Within DFT (r2SCAN), W_{i} in nickel monosilicide [#62] (remark: not checked against measurements; it pushes an atom of Ni off its site) is found to have a solution energy (against bulk W) of 2.67 eV.